| crystal | case | method | remark | result |
|---|---|---|---|---|
| gas-phase dissociative electron attachment e⁻ + Si(NH2)(OMe) → Si(OMe)⁻ + NH2 | - | PBE0-D3(BJ)//ωB97X-D3(BJ) | not checked against measurements | thermochemical threshold energy at 0 K 3.75 eV |
| amorphous SiO2 with 4.1 OH per nm² | reaction O-H* + SiMe3(NEt2) → O-SiMe3* + HNEt2 (SiMe3(NEt2) = (diethylamino)trimethylsilane), 1.45 nm² cell, gas at 10 Pa | transition-state theory on HSE06-D3(BJ)//r2SCAN+rVV10 | r2SCAN+rVV10 missed its lab check on sticking probabilities; one patch of a glass that a learned potential made; the adsorbed and transition states count from slightly different forms of the surface; the reference surface relaxed to a lower form; the slab has a lower form | log10 of the net rate per site in s⁻¹, ignoring competing reactions (150 °C) 3.2; log10 of the net rate per site in s⁻¹, ignoring competing reactions (250 °C) 2.0; log10 of the net rate per site in s⁻¹, ignoring competing reactions (350 °C) 1.2; log10 of the net rate per site in s⁻¹, ignoring competing reactions (450 °C) 0.6 |
| NH₂/NH-terminated amorphous Si₃N₄ (4.3 NH₂/nm², 4.3 NH/nm²) | reaction APTES → C9H22NO3Si* + H* (by N-H scission, opening one of the surface's Si-N bonds; APTES = (3-aminopropyl)triethoxysilane), 10 Pa gas pressure, 1.16 nm² cell | transition-state theory on r2SCAN+rVV10 | this method missed its lab check on sticking probabilities; crowded by its periodic images; its edge-sharing tetrahedra may be unusually reactive; one patch of a glass that a learned potential made; the slab has a lower form | Arrhenius activation energy of the reaction from the adsorbed state (250 °C) 1.28 eV; log10 of the prefactor of the reaction from the adsorbed state in s⁻¹ (250 °C) 13.9; log10 of the rate constant of the reaction from the adsorbed state in s⁻¹ (250 °C) 1.6; log10 of the reverse rate constant in s⁻¹ (250 °C) 2.0; log10 of the forward rate per site in s⁻¹, ignoring the reverse reaction (250 °C) -2.9 |
| gas-phase reaction Hf(CH3O)3Cp + Si(O)(OSiH3)2 → Hf(OSi(OSiH3)2(cyclo[CHCHCHCHCH]))(CH3O)3 | second reactant: a molecular model of a silanone, which is an Si=O; surface modeled: silica | ωB97X-D3(BJ) | - | Hirshfeld charge on the Hf in the product 0.84 e; Hirshfeld charge on the Si at the reaction site in the product 0.55 e |
| gas-phase reaction Al(EtCp)Cl2 → Al(CH3)Cl2 + cyclo[C(CH2)CHCHCHCH] | - | r2SCAN+rVV10//PBE0-D3(BJ) | not checked against measurements | reaction enthalpy at 298 K 162.0 kJ/mol |
| amorphous HfO2 with 6.7 OH per nm² | reaction O-[C3H9Si]* + Hf(NEtMe)4 → O-Hf(NEtMe)3* + [C3H9Si]NEtMe (Hf(NEtMe)4 = tetrakis(ethylmethylamido)hafnium) at a full inhibitor layer of (dimethylamino)trimethylsilane (bound by SiMe3(NMe2) + H* → SiC3H9* + C2H7N; 2.5 per nm²), 1.19 nm² cell, gas at 10 Pa | transition-state theory on ωB97M-V//r2SCAN+rVV10 | not checked against measurements; one patch of a glass that a learned potential made; with estimated vibrations | log10 of the rate constant of the reaction from the adsorbed state in s⁻¹ (250 °C) -17.5 |
| the reaction Rh(CH2CHCHCH2)(Cp)* + O* → Rh(CH2CHCHCH)(Cp)* + OH* on Rh(111) | - | r2SCAN+rVV10//rev-vdW-DF2 | the same calculation in rev-vdW-DF2 missed its lab check; the slab's lower magnetic state isn't used | activation barrier from the separately adsorbed reactants 1.62 eV |
| gaseous Cu(iPrCp) | - | PBE0-D3(BJ) | - | shortest Cu-C distance (centre to ligand) 2.148 Å; longest Cu-C distance (centre to ligand) 2.166 Å; intrinsic atomic orbital charge on the central Cu 0.89 e; Bader charge on the central Cu 0.54 e |